Simulation summary

Task: estimate the HSE06 result for Nb$_2$Co(101) (space group I4/mcm, tetragonal) (film thickness 5.7 Å) (remark: doubtful: it includes the strain energy of another functional's geometry).
Answer: surface energy 2.8 J/m²

Q: What does r2SCAN give for the (100) surface of MgCd2SSe2 (space group Immm) (7.8 Å film)?
A: The surface energy is 0.6 J/m².

Task: estimate the MACE-MPA-0 (machine-learned potential) result for the (010) surface of Ag2TlAsS4 (space group I222) (6.8 Å film).
Answer: surface energy 0.1 J/m²

Task: estimate the HSE12 result for PtSeTe(010) (space group P2$_1$/m, monoclinic) (film thickness 9.8 Å) (remark: doubtful: it includes the strain energy of another functional's geometry).
Answer: surface energy 0.9 J/m²

Task: estimate the PBEsol result for the (010) surface of SnGeTe2 (space group Cm) (6.4 Å film).
Answer: surface energy 0.4 J/m²

Q: What does LAK give for BeSiSb$_2$(110) (space group I$\bar{4}$2d, tetragonal) (film thickness 10.2 Å) (remark: doubtful: it includes the strain energy of another functional's geometry)?
A: The surface energy is 0.8 J/m².

Task: estimate the r2SCAN+rVV10 result for ordered Sc$_{0.5}$Al$_{0.5}$N(110) (space group P4/nmm, tetragonal) (film thickness 10.8 Å).
Answer: surface energy 1.3 J/m²

Task: estimate the LDA result for VGa$_3$(100) (space group I4/mmm, tetragonal) (film thickness 9.2 Å) (remark: doubtful: it includes the strain energy of another functional's geometry).
Answer: surface energy 1.8 J/m²

Task: estimate the r2SCAN result for Hf$_2$Ti$_3$CN$_4$(110) (space group I4mm, tetragonal) (film thickness 6.5 Å).
Answer: surface energy 1.5 J/m²

Task: estimate the HSE06 result for Cs$_2$CdGeTe$_4$(100) (space group I$\bar{4}$2m, tetragonal) (film thickness 13.5 Å).
Answer: surface energy 0.1 J/m²

Q: What does WC give for Mg$_2$Rh$_3$Ge$_2$(10$\bar{1}$1) (space group R$\bar{3}$m, rhombohedral) (film thickness 10.9 Å) (remark: doubtful: it includes the strain energy of another functional's geometry)?
A: The surface energy is 1.8 J/m².

Q: What does PET-OMat-S (machine-learned potential) give for TiIr$_2$RhAl$_4$(11$\bar{2}$0) (space group R$\bar{3}$m, rhombohedral) (film thickness 6.4 Å) (remark: not the ground state)?
A: The surface energy is 1.5 J/m².

Task: estimate the PBEsol result for half-Heusler GdPdBi(110) (film thickness 4.7 Å).
Answer: surface energy 1.1 J/m²

Task: estimate the PBEsol result for the (110) surface of TaPt (space group Cmcm) (8.1 Å film).
Answer: surface energy 2.3 J/m²

Q: What does r2SCAN give for BaNiGe(001) (space group Cmce, orthorhombic) (film thickness 15.4 Å)?
A: The surface energy is 1.1 J/m².

Q: What does r2SCAN+SOC give for the (10-10) surface of beta-SrCN2 (space group R-3m) (4.6 Å film) (remark: doubtful: it includes the strain energy of another functional's geometry)?
A: The surface energy is 1.0 J/m².

Task: estimate the MACE-MPA-0 (machine-learned potential) result for V$_2$Pt$_3$(110) (space group I4/mmm, tetragonal) (film thickness 7.6 Å).
Answer: surface energy 2.3 J/m²

Task: estimate the HISS result for ScZr$_2$Zn$_5$(100) (space group I4/mmm, tetragonal) (film thickness 4.4 Å) (remark: doubtful: it includes the strain energy of another functional's geometry).
Answer: surface energy 1.6 J/m²

Task: estimate the EAM (force field) result for Ta$_2$Mo(100) (space group C2/m, monoclinic) (film thickness 12.0 Å).
Answer: surface energy 2.4 J/m²

Q: What does PBEsol give for HfV$_2$O$_6$(110) (space group C2/m, monoclinic) (film thickness 9.7 Å)?
A: The surface energy is 0.9 J/m².

Q: What does HISS give for ordered HgSn$_{0.5}$Si$_{0.5}$As$_2$(100) (space group I$\bar{4}$, tetragonal) (film thickness 15.0 Å) (remark: doubtful: it includes the strain energy of another functional's geometry)?
A: The surface energy is 0.7 J/m².

Task: estimate the TM result for the (110) surface of Ba4PbAt4 (space group C2/m) (9.6 Å film) (remark: doubtful: it includes the strain energy of another functional's geometry).
Answer: surface energy 0.4 J/m²

Q: What does r2SCAN give for ordered Mg$_{0.25}$Cd$_{0.75}$S$_{0.25}$Te$_{0.75}$(11$\bar{2}$0) (space group R3m, rhombohedral) (film thickness 4.5 Å)?
A: The surface energy is 0.3 J/m².

Q: What does LDA give for the (10-11) surface of MgAgCl3 (space group R-3) (10.7 Å film) (remark: doubtful: it includes the strain energy of another functional's geometry)?
A: The surface energy is 0.4 J/m².

Q: What does r2SCAN give for PdAgF$_4$(001) (space group P2$_1$/c, monoclinic) (film thickness 11.2 Å)?
A: The surface energy is 0.4 J/m².

Task: estimate the r2SCAN result for FeCoPt$_2$(010) (space group Cm, monoclinic) (film thickness 5.4 Å) (remark: doubtful: it includes the strain energy of another functional's geometry).
Answer: surface energy 2.1 J/m²

Q: What does HSE12s give for the (101) surface of Co2CuAl3 (space group P4/mmm) (8.1 Å film) (remark: doubtful: it includes the strain energy of another functional's geometry)?
A: The surface energy is 0.6 J/m².

Task: estimate the HSE06 result for ScSnO$_2$(11$\bar{2}$0) (space group R$\bar{3}$m, rhombohedral) (film thickness 4.8 Å) (remark: doubtful: it includes the strain energy of another functional's geometry).
Answer: surface energy 1.2 J/m²

Task: estimate the LDA result for SrCaInN(001) (space group Cmcm, orthorhombic) (film thickness 7.4 Å) (remark: doubtful: it includes the strain energy of another functional's geometry).
Answer: surface energy 0.8 J/m²

Task: estimate the SG4 result for the (100) surface of TaNi2Al5 (space group I4/mmm) (5.9 Å film) (remark: doubtful: it includes the strain energy of another functional's geometry).
Answer: surface energy 2.0 J/m²

Task: estimate the PBEsol result for the (100) surface of IrO2 (space group P42/mnm) (6.7 Å film).
Answer: surface energy 2.2 J/m²

Task: estimate the SCAN+rVV10 result for LaRu$_2$Si$_2$N(100) (space group I4/mmm, tetragonal) (film thickness 8.1 Å) (remark: doubtful: it includes the strain energy of another functional's geometry).
Answer: surface energy 2.3 J/m²